LAK on r2SCAN geometries run on amorphous mixed oxide of indium, gallium and zinc in the atomic proportions 5:1:6, O atom (bonded to 1 In, 1 Ga and 2 Zn; 2.87 Å from the defect) at interstitial H (charge -1; as H on metal; nearest metals Zn at 1.6 Å, In at 2.0 Å, Zn at 3.0 Å, Ga at 3.1 Å and Zn at 3.2 Å) (remark: such values missed their lab check; a learned potential made the glass; usually not the lowest form at this charge) finished: C_Q (e²qQ/h) of ¹⁷O = 2.70 MHz
LAK on r2SCAN geometries run on indium zinc oxide (amorphous, 1 In per 3 Zn), O atom (bonded to 1 In and 3 Zn; 2.81 Å from the defect) at interstitial H (charge -1; as H on metal; nearest metals Zn at 1.7 Å, Zn at 1.8 Å, In at 2.7 Å, Zn at 2.7 Å and Zn at 2.9 Å) (remark: such values missed their lab check; a learned potential made the glass; usually not the lowest form at this charge) finished: C_Q (e²qQ/h) of ¹⁷O = 1.59 MHz
LAK on r2SCAN geometries run on amorphous InGaZnO₄ cooled from the melt at 3 K/ps, O atom (bonded to 1 In, 1 Ga and 1 Zn; to 1 Ga and 3 Zn without the defect; 1.67 Å from the defect) at interstitial H (charge -1; as a hydroxyl; nearest metals Ga at 2.4 Å, Zn at 2.5 Å, Ga at 2.5 Å, Zn at 2.7 Å and Zn at 2.8 Å) (remark: such values missed their lab check; a learned potential made the glass; it may ionize in a larger cell; metals trap two of the electrons, and in HSE06 such forms are almost never as stable as charge +1; includes a lasting rearrangement of the glass) finished: C_Q (e²qQ/h) of ¹⁷O = 3.54 MHz
r2SCAN with semicore states run on indium gallium oxide (amorphous, 1 In per 5 Ga), O atom (bonded to 3 Ga at 1.89 to 1.94 Å), defect-free, quenched sample 1 (remark: such values missed their lab check; a learned potential made the glass) finished: C_Q (e²qQ/h) of ¹⁷O = 4.38 MHz
HSE06 on r2SCAN geometries run on amorphous In-Ga-Zn oxide (In:Ga:Zn = 2:1:1), O atom (bonded to 2 In, 1 Ga and 1 Zn; 2.98 Å from the defect) at an O vacancy (charge +2; the missing O was bonded to 3 In and 1 Zn; nearest metals Zn at 2.1 Å, In at 2.2 Å, In at 2.8 Å, In at 2.9 Å and Ga at 3.1 Å) (remark: such values missed their lab check; a learned potential made the glass; includes a lasting rearrangement of the glass) finished: C_Q (e²qQ/h) of ¹⁷O = 2.13 MHz
r²SCAN run on amorphous mixed oxide of indium, gallium and zinc in the atomic proportions 1:2:1, O atom (bonded to 2 Ga; 2.74 Å from the defect) at an O vacancy (charge +2; the missing O was bonded to 3 Ga; nearest metals Ga at 2.5 Å, Ga at 2.6 Å, Ga at 2.8 Å, Zn at 3.5 Å and Ga at 3.6 Å) (remark: such values missed their lab check; a learned potential made the glass; includes a lasting rearrangement of the glass) finished: C_Q (e²qQ/h) of ¹⁷O = -6.71 MHz, quadrupolar asymmetry parameter ηQ = 0.37
LAK on r2SCAN geometries run on amorphous mixed oxide of indium, gallium and zinc in the atomic proportions 10:1:1, O atom (bonded to 4 In; 2.81 Å from the defect) at interstitial H (charge -1; as H on metal; nearest metals In at 1.7 Å, In at 2.2 Å, Zn at 2.3 Å, Zn at 3.4 Å and In at 3.5 Å) (remark: such values missed their lab check; a learned potential made the glass; usually not the lowest form at this charge; includes a lasting rearrangement of the glass) finished: C_Q (e²qQ/h) of ¹⁷O = 2.14 MHz
LAK on r2SCAN geometries run on amorphous In2O3, O atom (bonded to 4 In; 3.99 Å from the defect) at an O vacancy holding one H (charge +1; as H on metal; the missing O was bonded to 3 In; nearest metals In at 2.2 Å, In at 2.2 Å, In at 2.3 Å, In at 3.8 Å and In at 3.8 Å) (remark: such values missed their lab check; a learned potential made the glass) finished: C_Q (e²qQ/h) of ¹⁷O = 2.20 MHz